DFT results

cubic CTa [Fm3̄m, cubic], migration of the N interstitial, under 1 bar of N2, as if the solution stayed dilute and no compound formed by r2SCAN+rVV10 + harmonic transition-state theory on rescaled r2SCAN geometries and vibrations (remark: not checked against measurements) => base-10 logarithm of the permeability in atoms per meter per second at 100 °C -47.9, base-10 logarithm of the permeability in atoms per meter per second at 400 °C -18.5, base-10 logarithm of the permeability in atoms per meter per second at 800 °C -4.8